Calculated properties

Sc4RhGa3, (110) film, about 9 Å thick, with Sn for the outermost Ga; N12; work function 3.8 eV
Mg2Si (Pnma), (010) surface, 6.3 Å film; DFT-PBEsol; work function 4.3 eV
SnAu₃Sb₂ (1 0 0) surface (I4/mmm, tetragonal), thickness t = 6.0 Å; r2SCAN+SOC; work function 4.6 eV
CrB-type ScSi (1 0 0) surface, thickness t = 7.9 Å; DFT-r2SCAN; work function 4.0 eV
CeP₂ (0 1 0) surface (P2₁/c, monoclinic), thickness t = 6.2 Å; BEEF-vdW (remark: doubtful); work function 3.7 eV
YbPdBi (F-43m), (110) surface, 4.7 Å film; DFT-HSE06; work function 3.7 eV
IrZrSi, (100)-oriented slab, roughly 13 angstroms thick; DFT-PBEsol; work function 4.8 eV
Mg3TiRh4 (R-3m), (11-20) surface, 4.3 Å film; DFT-PBEsol; work function 4.2 eV
TiIrGe (P-6m2), (11-20) surface, 6.4 Å film; optB88-vdW; work function 4.4 eV
SrKSb (101̄0) surface (P6₃/mmc, hexagonal), thickness t = 5.0 Å; DFT (LDA); work function 3.5 eV
Pt₂YSi (1 0 0) surface (Pnma, orthorhombic), thickness t = 10.9 Å; BLYP; work function 4.1 eV
CaNi4Si2 (P42/mnm), (001) surface, 5.4 Å film; DFT-PBEsol; work function 4.0 eV
Y3Pd (Pnma), (100) surface, 10.4 Å film; DFT-PBEsol; work function 2.8 eV
AuNb₃ (1 1 0) surface (P4/mmm, tetragonal), thickness t = 9.5 Å; DFT-PBEsol; work function 4.5 eV
Al₂Ca₄N (1 1 0) surface (I4₁/amd, tetragonal), thickness t = 5.1 Å; DFT-HSE06; work function 2.4 eV
ordered In₀.₂₅Ga₀.₇₅ (1 0 0) surface (I4/mmm, tetragonal), thickness t = 10.2 Å; DFT-PBEsol; work function 4.2 eV
Sr2InReO6 (P21/c), (010) surface, 8.6 Å film; DFT-PBEsol; work function 3.9 eV
BiYBa (1 0 0) surface (I4/mmm, tetragonal), thickness t = 9.8 Å; DFT (LDA); work function 2.1 eV
CuNiYMg (1 1 0) surface (F4̄3m, cubic), thickness t = 6.9 Å; r2SCAN+rVV10; work function 3.5 eV
TlU₂Se₆ (1 0 0) surface (Immm, orthorhombic), thickness t = 7.8 Å; DFT (LDA); work function 4.0 eV
PtScMg (0 0 1) surface (Pnma, orthorhombic), thickness t = 12.4 Å; DFT-r2SCAN; work function 3.4 eV
GaIrFeTi (1 1 0) surface (F4̄3m, cubic), thickness t = 10.5 Å; vdW-DF2; work function 4.9 eV
Co4PdNi (Amm2), (010) surface, 6.4 Å film; DFT-HSE06; work function 4.2 eV
Sn₂InPd₂Au, (101̄0)-oriented slab, slab thickness of about 12 Å, surface indexed in the ordered cell; DFT-r2SCAN; work function 4.4 eV